Simulation summary

Calculations on the (001) surface of MgMnSe2 (magnesium manganese selenide) (P-4m2, tetragonal) (terminated by half a layer of Mn, with Se beneath, from the bulk band edges) with r2SCAN+rVV10 yield an electron affinity χ of 2.95 eV.